Calculated properties

Al2NiRh (space group P4/mmm, no. 123) was studied in DFT (r2SCAN), where its density of states N(E) averaged over approximately E_F ± 0.4 eV equals 0.444 states/eV per atom.
CsK2I2Br (space group Cmmm) was studied in AM05, where its calculated electronic band gap equals 3.90 eV.
Au4Nb3Ta2Zr (space group Amm2, no. 38) was studied in hybrid DFT (HSE06), where its calculated electronic band gap equals 0.00 eV.
Within r²SCAN+rVV10, F_{O} (site 3 of 3) in FeKO6Ti2 (space group C2/c, no. 15) (1 in 24) (remark: not the ground state; doubtful: it includes the strain energy of another functional's geometry) is found to have an energy of substitution of -0.54 eV.
Cd_{Nb} (5-fold site) in gamma-N3Nb4 (1 in 20) was studied in optB86b-vdW, where its density of states N(E) averaged over approximately E_F ± 0.4 eV equals 0.410 states/eV per atom.
A (11-20) slab of Co3Ru (space group P-6m2, no. 187) (5.1 Å film) was studied in DFT-PBEsol, where its net magnetic moment μ equals 1.29 μB per atom.
Measurements on bulk Lu2O3 (cubic, Ia-3) find a band gap of 5.8 eV. Within hybrid DFT (HSE06), a (0001) slab of Lu2O3 (space group R-3c, no. 167) (9.8 Å film) is found to have a calculated electronic band gap of 3.31 eV.
Neutral N_{C} (site 1 of 2) in C3Hf6N2O (space group P-1, no. 2) (36-atom cell) was studied in DFT (r2SCAN), where its density of states N(E) averaged over approximately E_F ± 0.4 eV equals 0.228 states/eV per atom.
Within DFT (LDA), a sheet of Ge2SSe (space group Pmc21) (2 layers) (remark: doubtful) is found to have an average electron effective mass of 1.76 m₀.
A (101) slab of Al3Ni2Ru (space group P4/mmm, no. 123) (5.6 Å film) was studied in hybrid DFT (HSE06), where its density of states N(E) averaged over approximately E_F ± 0.2 eV equals 0.386 states/eV per atom.
Within hybrid DFT (HSE06), Ge3Si2Sn (space group C2/m, no. 12) is found to have a calculated direct gap E_g,dir of 0.453 eV and an orientationally averaged effective hole mass (harmonic average) of 0.119 m₀.
Within hybrid DFT (HSE06), neutral V_{O} in NOSc2 (space group R-3m, no. 166) (28-atom cell) is found to have a density of states N(E) averaged over approximately E_F ± 0.4 eV of 0.225 states/eV per atom.
Se_{P} in ordered AlP0.25As0.25Sb0.5 (space group Amm2, no. 38) (1 in 4) was studied in hybrid DFT (HSE06) (remark: doubtful), where its total spin moment m_s of the cell equals 0.500 μB and its max. atomic spin moment m_s equals 0.014 μB.
Within HSE12, a (010) slab of AlMo3V3 (space group P-1, no. 2) (11.3 Å film) is found to have a work function φ of 4.10 eV.
Within DFT-PBEsol, Al substituting for Fe in V6FeIr (space group Pm-3) (1 in 4) is found to have a density of states N(E) averaged over approximately E_F ± 0.4 eV of 0.874 states/eV per atom.
Within DFT (r2SCAN), As_{Mo} in MoP2 (space group Cmc21, no. 36) (25% As) is found to have an a-axis length of 3.296 Å, a unit cell dimension b of 11.46 Å, a lattice parameter c of 5.054 Å, a doped-site bond distance d_avg, averaged over the 7 nearest neighbours of 2.721 Å and a ΔV/V (per-atom volumes) of 7.804 %.
Neutral V_{Se} (site 2 of 2) in Se2Zr (space group P63/mmc, no. 194) (36-atom cell, Se-rich) was studied in r²SCAN+D3(BJ)-ATM (remark: doubtful: it includes the strain energy of another functional's geometry), where its formation energy equals 2.12 eV.
Within DFT-PBEsol, V substituting for Si (site 2 of 3) in TaSi3C4 (space group P3m1) (1 in 12) is found to have an energy of substitution of 1.27 eV.
Within optB86b-vdW, a (001) slab of Ir3Mg2Zn6 (space group C2/m, no. 12) (9.5 Å film) is found to have a calculated electronic band gap of 0.00 eV.
Within DFT (LDA), a (010) slab of NTiZr (space group Pmmn, no. 59) (10.3 Å film) is found to have a density of states N(E) averaged over approximately E_F ± 0.2 eV of 0.768 states/eV per atom.
Within BEEF-vdW, ordered Ba0.25Sr0.75O (space group Cmmm, no. 65) is found to have a calculated largest gap near E_F of 3.005 eV and a calculated energy separation between the highest filled and lowest empty states of 3.005 eV.
Within SCAN, an isolated sheet of bulk Janus 2H-MoSSe (2 layers) is found to have an orientationally averaged effective hole mass (harmonic average) of 1.280 m₀.
BaCrS2 (space group P4/nmm, no. 129) was studied in DFT (r2SCAN), where its a-axis length equals 4.601 Å and its lattice parameter c equals 9.171 Å.
Within HISS, a (110) slab of Ta8V (space group I4/mmm, no. 139) (13.8 Å film) is found to have a work function φ of 5.05 eV.
Within DFT (r2SCAN), Mn_{Cu} in AlCuRh2 (space group Fm-3m, no. 225) (1 in 8) is found to have an energy of substitution of -1.26 eV.
Within evGW@r²SCAN, LaSSe (space group Cm, no. 8) is found to have a calculated electronic band gap of 3.02 eV.
A (11-20) slab of CSi8Sn (space group R3m, no. 160) (7.5 Å film) was studied in DFT (LDA), where its density of states N(E) averaged over approximately E_F ± 0.2 eV equals 0.260 states/eV per atom.
Within HSE03, a (010) slab of Co2Ga5La (space group Immm, no. 71) (17.1 Å film) is found to have a work function φ of 3.95 eV.
Within DFT-PBEsol, ordered LaPdSi1.5Ge0.5 (space group Amm2, no. 38) is found to have a density of states N(E) averaged over approximately E_F ± 0.4 eV of 0.392 states/eV per atom and an energy relative to the composition-weighted average of LaPdGe2 and LaPdSi2 in their Cmcm forms of -10.98 meV per atom.
Within PBEsol+SOC, Pd9Sb2Ta (space group P4/mmm, no. 123) is found to have an enthalpy of formation of -0.42 eV/atom.
Experiment gives undoped Sb2Se1.5Te1.5 (alloy) an optical gap of 0.09 eV (optical properties). Within rVV10, I_{Te} (site 2 of 3) in ordered Sb2Se1.5Te1.5 (space group Cm, no. 8) (1 in 9) is found to have a calculated largest gap near E_F of 0.281 eV and a calculated energy separation between the highest filled and lowest empty states of 0.000 eV.
Within DFT (r2SCAN), Ba5Nb3O15Ta (space group P3m1, no. 156) is found to have an enthalpy of formation of -3.29 eV/atom.